Simulation summary

Calculations on electrons in Na2PtO2 [Immm] with HSE06 + SOC yield a Seebeck coefficient at 600 K (doping 1e+18 per cm³) of -691 μV/K, a Seebeck coefficient at 600 K (doping 1e+19 per cm³) of -492 μV/K, a Seebeck coefficient at 600 K (doping 1e+20 per cm³) of -296 μV/K and a Seebeck coefficient at 600 K (doping 1e+21 per cm³) of -110 μV/K. Calculations on Sr4CuZnW2O12 [P4/m] with r2SCAN and HSE06 yield a static dielectric constant of 27.7. Calculations on SnTa3S6 [P63/mcm] with PBEsol + SOC yield a plasma energy (a) of 2.8 eV and a plasma energy (c) of 0.62 eV. Calculations on alumotantite (AlTaO4) with r2SCAN yield an electronic permittivity of 4.50, an ionic permittivity of 28.5, a refractive index of 2.12, a birefringence of 0.115, a reflectance below the gap of 0.129 and an electronic polarisability of 7.72 Å³ per formula unit. With r2SCAN+rVV10, we obtain for Ag2HgSnSeS3 [Cm] a mean phonon frequency (Ag) of 69 cm-1, a mean phonon frequency (Hg) of 54 cm-1, a mean phonon frequency (Sn) of 140 cm-1, a mean phonon frequency (Se) of 144 cm-1 and a mean phonon frequency (S) of 243 cm-1. With r2SCAN+rVV10, we obtain for Ba6Zn6ZrS14 [I4/mcm] (at T = 600 K) a median free path (heat carriers) of 11 nm, a median speed (heat carriers) of 2.5 km/s and a median lifetime (heat carriers) of 3.6 ps. Calculations on rock-salt NiO (at T = 600 K) with r2SCAN+U yield a frequency below which heat is carried (50%) of 91 cm-1 and a frequency below which heat is carried (90%) of 250 cm-1. Calculations on Tl2CrO4 [C2/m] with r2SCAN yield a mean on site force constant (Tl) of 33 N/m, a mean on site force constant (Cr) of 956 N/m and a mean on site force constant (O) of 232 N/m.